Within r²SCAN on HSE06 geometries, the Cr_i–In_Si pair in silicon-I (charge 0, spin 5/2, about C3v symmetry, nucleus: In with 4 Si at 2.45 to 2.60 Å and 1 Cr at 2.64 Å, part of the defect, 2.64 Å from the atom with the most spin) is found to have a spin-up minus spin-down electron count in the atom's Voronoi cell of 0.057 electrons.
A free-standing 0.42 nm diameter [10-10] nanowire of Ti in P63/mmc (4 atoms per repeat) was studied in DFT (r2SCAN), where its proportion of bulk bonds up to 3.45 Å long missing from the unrelaxed as-cut structure equals 67 % and its share of atoms with fewer nearest neighbours than in the bulk (ideal cut) equals 100 %.
Within B3LYP-D4/C-PCM, the second transition state in the aqueous oxidation of the Si-Si bond of SiH(SiH3)2-SiH3 (a cluster model of silicon) by H2O2 (2 further explicit waters, etchant at 1 mol/L, multistep oxidation; at this point: Si-O forms, Si-Si breaks, O-O breaks and H transfer) is found to have a length of the Si–Si bond to the leaving group of 2.440 Å, a magnitude of the imaginary vibrational frequency of 477 cm-1, a length of the forming Si–O bond of 2.572 Å and an angle between the incoming and leaving groups at the reaction center of 42 deg.
Within r²SCAN with a full core hole, an O atom (neighbours Ga at 1.88 Å (which has 4 O), Ga at 2.02 Å (5 O), In at 2.29 Å (5 O), In at 2.39 Å (6 O)) in amorphous In-Ga-Zn oxide (In:Ga:Zn = 3:2:1) (defect-free, quenched sample 4, 1 eV broadening, energy scale calibrated to ZnO's measured peak) (remark: not checked against measurements; a learned potential made the glass) is found to have an O K-edge XANES peak height (absolute cross section, peak 1 of 4) of 1.20 Mb, an oxygen K-edge photoabsorption cross section at peak 2 of 4 of 0.87 Mb, an oxygen K-edge X-ray absorption cross section at peak 3 of 4 of 0.73 Mb and a cross section at the 4th of 4 maxima in the O K-edge XANES of 0.54 Mb.
Within ωB97M-V/SMD//B3LYP-D4, the aqueous cleavage of the Ge-O bond of Ge(GeH3)(OH)2-OGeH3 (a cluster model of germanium's native oxide) by HF2⁻ (3 further explicit waters, etchant at 1 mol/L, associative path) (remark: this method missed its lab check; the change with temperature is unreliable) is found to have a ΔG‡ at 80 °C (maximum rise in G from the reactants or any prior minimum) of 52.4 kJ mol⁻¹ and a per-bond log10 TST rate (rate in s⁻¹) for 1 M etchant at T = 80 °C of 5.1.
Within DFT (r2SCAN), an O atom (bonded to 3 Ga; 3.22 Å from the defect) at an O vacancy holding two H (charge 0; as two H on metals; the missing O was bonded to 3 Ga; nearest metals Ga at 1.9 Å, Ga at 2.0 Å, Ga at 2.1 Å, Ga at 3.7 Å and Ga at 3.9 Å) in non-crystalline In-Ga oxide of metal composition In:Ga = 1:5 (remark: such values missed their lab check; a learned potential made the glass) is found to have a C_Q(¹⁷O) of 6.83 MHz and a quadrupolar asymmetry parameter ηQ of 0.27.
Within DFT (r2SCAN), the 20 O atoms (those within 4 Å of the defect) at an O vacancy with one H 3.9 Å away (charge -1; as H on metal; the missing O was bonded to 2 Ga and 1 Zn; the metals nearest to the vacant site are Ga at 1.3 Å, Ga at 2.1 Å, In at 2.1 Å, Ga at 3.3 Å and Ga at 3.4 Å) in amorphous InGaZnO_x (In/Ga/Zn molar ratio 1/2/1) (remark: not checked against measurements; a learned potential made the glass; metals trap two of the electrons, and in HSE06 such forms are almost never as stable as charge +1; without the cell's charged background, about 0.2 eV higher per unit of positive charge) is found to have an initial-state contribution to the mean oxygen 1s binding-energy shift from the same atoms in the absence of the defect of -0.14 eV.
A C atom (bonded to 3 H and C; C-C 1.54 Å; one of 2 alike) of intact adsorbed AlEt3 on hydroxylated monoclinic ZrO2(-111), with 4.5 bridging OH per nm² (coverage 0.75 per nm²) was studied in PBEsol ΔSCF on r²SCAN+rVV10 geometries (remark: its lab check passed, but had no case like this; a bond of the surface opens), where its BE(C 1s) relative to E_vac of the surface prior to adsorption (single-line experimental calibration) equals 289.12 eV.
the short-circuited TiN(111)/wz-Al0.86B0.14N(0001)/TiN(111) heterostructure with each electrode terminated by its N plane (8 cation planes, zigzag-chain ordering, coherently strained B1 TiN, single domain, planes numbered from the P-tail interface) was studied in r²SCAN+rVV10 (remark: not checked against measurements; an electrode reconstructed; an interface reacted), where its DOS at the Fermi level in cation layer 1 equals 0.0011 per eV per cation, its DOS at the Fermi level in cation layer 2 equals 0.00011 per eV per cation, its DOS at the Fermi level in cation layer 3 equals 1.3e-05 per eV per cation, its DOS at the Fermi level in cation layer 4 equals 3e-06 per eV per cation, its DOS at the Fermi level in cation layer 5 equals 1.2e-05 per eV per cation and its DOS at the Fermi level in cation layer 6 equals 9.4e-05 per eV per cation.
Within PBEsol ΔSCF on r²SCAN+rVV10 geometries, a Si atom (in H2ISi; bonded to 2 H and I, and to F of the surface) of reacted SiH2I2 (split into FH2ISi (with F from the slab, with no bond to the surface) and I (on Ti)) on fluorinated anatase TiO2(101), with 5.2 terminal F and 5.2 bridging F per nm² (areal coverage of 0.86 per square nanometer) (remark: not checked against measurements; other products may be lower) is found to have a binding-energy shift ΔEB of the Si 2p3/2 level from that of Si bound to 2 H and 2 I in gaseous SiH2I2 of -0.04 eV.
An O atom (bonded to 1 Ga and 2 Zn at 1.84 to 1.93 Å) in non-crystalline Ga-Zn oxide of metal composition Ga:Zn = 1:5 (sample 4, generated by quenching, no defect introduced) was studied in LAK on r²SCAN geometries (remark: such values missed their lab check; a learned potential made the glass; the sign means little, as η is near 1), where its C_Q(¹⁷O) equals 2.26 MHz.
An O atom (bonded to 2 Ga and 1 Zn; 3.45 Å from the defect) at interstitial H (charge +1; as a hydroxyl; nearest metals Ga at 2.4 Å, Ga at 2.4 Å, Ga at 2.5 Å, Ga at 2.9 Å and Zn at 3.1 Å) in non-crystalline Ga-Zn oxide of metal composition Ga:Zn = 5:1 was studied in DFT (r2SCAN) (remark: not checked against measurements; a learned potential made the glass; without the cell's charged background, about 0.2 eV higher per unit of positive charge; with the core hole its sign may differ), where its initial-state O 1s binding energy relative to the average for oxygen in the defect-free film equals -0.13 eV and its ΔEB(O 1s, initial state) with respect to the same site in the defect-free cell equals 0.49 eV.
An O atom (neighbours Ga at 1.89 Å (which has 5 O), Zn at 2.00 Å (4 O), In at 2.09 Å (6 O)) in amorphous InGaZnO_x (In/Ga/Zn molar ratio 3/1/1) (non-defective cell, melt-quench realization 6, spectrum broadened by 1 eV, photon energies calibrated using the experimental ZnO peak) was studied in r²SCAN with a full core hole (remark: not checked against measurements; a learned potential made the glass), where its O K-edge XANES peak height (absolute cross section, peak 1 of 3) equals 0.92 Mb, its oxygen K-edge photoabsorption cross section at peak 2 of 3 equals 0.84 Mb and its oxygen K-edge X-ray absorption cross section at peak 3 of 3 equals 0.39 Mb.
antipolar orthorhombic (Pbca) HfO2 doped with 6.25 cat.% Li, charge-compensated by oxygen vacancies on 4.69% of the O sites (fully relaxed, single Hf30Li2O61 SQS) was studied in DFT (LDA) (remark: not checked against measurements), where its energy relative to the polar o-phase (Pca2_1) equals -8.8 meV per formula unit.
W_Al in rhodium aluminide in Pm-3m (element-rich limits at μi = μi(pure element) or where a vacancy formation energy reaches zero, other compounds neglected) was studied in DFT (r2SCAN) (remark: not checked against measurements), where its defect formation energy of dissolved W, Rh-rich chemical potentials, bulk W reference equals 1.85 eV and its defect formation energy of dissolved W, Al-rich chemical potentials, bulk W reference equals 3.63 eV.
Within hybrid DFT (HSE06), an interstitial H atom near the interface of Al2O3 with In0.5Ga0.5As(110) (0.1 Å into the amorphous Al2O3 from interface 2, the lower (110) face of In0.5Ga0.5As against Al2O3, bonded to 1 As at charge +1, bonded to 1 As at charge -1) (remark: one site in one model; not converged with the cell's size; this method missed its lab check; includes rebonding) is found to have a ΔQ = (Σ mi ΔR_i²)^½ between charge states +1 and -1 of 21.4 amu^½ Å.
the deprotonation of [Au(C3H3O4)(H2O)] to [Au(C3H3O4)(OH)]⁻ and H⁺ in aqueous solution (ligand, in any protonation state: malonate) was studied in PBE0-D3(BJ)/SMD//B3LYP-D4 with 12 explicit outer waters (remark: the same calculation in ωB97M-V/SMD missed its lab check; the method's mean absolute error on like measurements is 2.2 log units), where its pKa (25 °C) equals 4.9.
Within HSE06 on r²SCAN geometries, an O atom (bonded to 1 In, 1 Ga and 2 Zn; 3.83 Å from the defect) at an O vacancy holding one H (charge +1; as H on metal; the missing O was bonded to 2 In and 2 Zn; nearest metals Zn at 1.8 Å, In at 2.0 Å, In at 2.5 Å, Zn at 2.7 Å and In at 3.5 Å) in amorphous InGaZnO_x (In/Ga/Zn molar ratio 2/1/3) (remark: such values missed their lab check; a learned potential made the glass) is found to have a C_Q(¹⁷O) of -3.08 MHz.
The Mg_Al–Hf_Al pair in alpha-alumina (charge -1, spin 1/2, about C3 symmetry, nucleus: Al with 6 O at 1.85 to 1.98 Å, 5.07 Å from the atom with the most spin, mean of 3 alike) was studied in hybrid DFT (HSE06) (remark: the isotropic part lacks core polarization), where its isotropic ²⁷Al HFCC equals 3.72 MHz and its ²⁷Al anisotropic hyperfine constant b (A∥ = a + 2b) equals 0.29 MHz.
Within DD-PBE0, Cl on O's site in amorphous In-Zn oxide (In:Zn = 1:5) (at an O site originally bonded to Zn at 1.94 Å, Zn at 1.94 Å, Zn at 2.03 Å, Zn at 2.14 Å) (remark: a learned potential made the glass; not checked against measurements; one site in one model; includes a lasting rearrangement of the glass) is found to have a Fermi level, counted upwards from the conduction band minimum, at which the ion takes two electrons and parts into a neutral O vacancy and a distant ion (charge +1) of 0.91 eV.
the gas-phase dissociative electron attachment e⁻ + CuCp(CO) → CuCp⁻ + CO was studied in CCSD(T)//ωB97X-D3(BJ) (remark: not checked against measurements; a structure keeps a stray imaginary mode), where its thermochemical threshold at 0 K equals 1.33 eV.
A Ga atom (neighbours O at 1.80, 1.84, 1.87 and 1.94 Å; nearest metal Ga at 2.80 Å; 3.7 Å from the defect) at interstitial H (charge +1; as a hydroxyl; nearest metals Ga at 2.5 Å, In at 2.7 Å, In at 2.8 Å, Ga at 3.1 Å and In at 3.1 Å) in amorphous In-Ga oxide (In:Ga = 2:1) was studied in LAK on r²SCAN geometries (remark: such values missed their lab check; a learned potential made the glass; includes a lasting rearrangement of the glass), where its ⁷¹Ga quadrupolar coupling constant C_Q equals 17.9 MHz and its quadrupolar asymmetry parameter ηQ equals 0.75.
anatase TiO2 (I41/amd) with Zr on 6.25% of the Ti sites (1.8×10²¹ cm⁻³) (periodic array of neutral dopants, at the undoped r2SCAN lattice, no spin-orbit coupling) was studied in DFT (r2SCAN) (remark: the same calculation in HSE06 missed its lab check), where its calculated doping-induced band gap change between the host-like band edges equals 0.052 eV.
Within DD-PBE0 on HSE06 geometries, the Li_i–Y_Hf pair in m-hafnium oxide (charge -1, spin 1/2, about C1 symmetry, nucleus: Hf with 7 O at 2.05 to 2.26 Å, 5.62 Å from the atom with the most spin) (remark: this charge is never the stable one) is found to have a spin-up minus spin-down electron count in the atom's Voronoi cell of 0.011 electrons.
Within DFT (PBEsol), α-PbO2-type TiO2 with 1 Gd for Ti and 1 F for O in 16 formula units (lowest arrangement found, stress-free) (remark: the same calculation in r2SCAN+rVV10 missed its lab check; the rutile cell can't hold a distortion that may lower it; the α-PbO2-type cell is partly reconstructed; these methods wrongly put other TiO2 phases below rutile; the α-PbO2-type cell's phonons weren't tested) is found to have a ΔE_tot w.r.t. the rutile-type phase of -36.4 meV per formula unit.
Within LAK on r²SCAN geometries, an O atom (bonded to 2 In and 2 Zn; 3.15 Å from the defect) (the lower in coupling of 2 such) at an O vacancy holding one H (charge -1; as H on metal; the missing O was bonded to 2 In and 1 Zn; nearest metals Zn at 1.9 Å, In at 2.1 Å, In at 2.2 Å, Zn at 2.6 Å and Zn at 2.9 Å) in non-crystalline In-Zn oxide of metal composition In:Zn = 1:3 (remark: such values missed their lab check; a learned potential made the glass; it may ionize in a larger cell; metals trap two of the electrons, and in HSE06 such forms are almost never as stable as charge +1) is found to have a C_Q(¹⁷O) of 1.79 MHz.
The Hf_Si–Ge_Si pair in beta-silicon nitride (net magnetization 1 μB (q = -1), 0 μB (q = -2), metastable geometry for q = -2) was studied in hybrid DFT (HSE06) (remark: one charge is never the lowest (negative U)), where its ΔQ in the one-dimensional configuration coordinate diagram (-1/-2) equals 2.24 amu^½ Å and its maximum ionic displacement between the -1 and -2 charge states equals 0.22 Å.
A gain peak (mostly the antisymmetric deformation of CH3 bonded to Si) in the infrared difference spectrum (after less before, reacting groups only, field normal to the surface, 20 cm-1 line width) of the step O-H* + SiMe3(OMe) → O-SiMe2(OMe)* + CH4 on a-SiO2 surface at a coverage of 4.1 OH/nm² (in-plane cell area of 1.5 nm²) was studied in r²SCAN+rVV10 (remark: not checked against measurements; one small patch, and a learned potential made the glass; the product may have lower forms), where its height-matched single-line IR intensity gained per simulation cell equals 6.2 km/mol.
Si_Sb substitutional defect at a 90° Shockley partial with Ga core in gallium antimonide in F-43m (Burgers vector 1/6⟨112⟩, line along ⟨110⟩, glide plane (111), core structure: glide set, with the double-period reconstruction, one defect per 17.3 Å of line) was studied in DFT (r2SCAN), where its Si nearest-neighbour distance at the dislocation core (q = -1) equals 2.38 Å, its Löwdin atomic charge of Si at the dislocation core (defect charge state -1) equals -0.02 e, its core-centre distance of the minimum-energy site, charge -1 equals 4.6 Å and its percentage excess in Voronoi volume, in the pristine core, at its preferred site in charge state -1 equals -3.3 %.
An O atom (neighbours Zn at 1.89 Å (which has 4 O), Zn at 1.91 Å (4 O), In at 2.13 Å (6 O)) in low-density a-InGaZnO4 model with ρ = 5.53 g·cm⁻³ (non-defective cell, melt-quench realization 8, spectrum broadened by 1 eV, photon energies calibrated using the experimental ZnO peak) was studied in r²SCAN with half a core hole (remark: not checked against measurements; a learned potential made the glass), where its O K-edge XANES peak height (absolute cross section, peak 1 of 4) equals 0.96 Mb, its oxygen K-edge photoabsorption cross section at peak 2 of 4 equals 0.91 Mb, its oxygen K-edge X-ray absorption cross section at peak 3 of 4 equals 1.00 Mb and its cross section at the 4th of 4 maxima in the O K-edge XANES equals 0.40 Mb.
Rh_Al in ordered In0.25Al0.75P in P-43m (atomically ordered alloy) was studied in DFT (r2SCAN), where its Bader charge on Rh for defect charge state q = +2 equals 0.03 e and its Bader charge on Rh for defect charge state q = +1 equals 0.05 e.
Within DD-PBE0 on HSE06 geometries, the Ge_Al–C_N pair in 2H-aluminum nitride (charge -1, spin 1/2, about Cs symmetry, nucleus: N with 3 Al at 1.85 to 1.87 Å and 1 Ge at 2.02 Å, 2.02 Å from the atom with the most spin, mean of 2 alike) (remark: this charge is never the stable one) is found to have a ¹⁴N isotropic hyperfine coupling constant of 70.3 MHz, a ¹⁴N anisotropic hyperfine constant b (A∥ = a + 2b) of 6.12 MHz, a CQ(¹⁴N) of 1.19 MHz and a spin-up minus spin-down electron count in the atom's Voronoi cell of 0.142 electrons.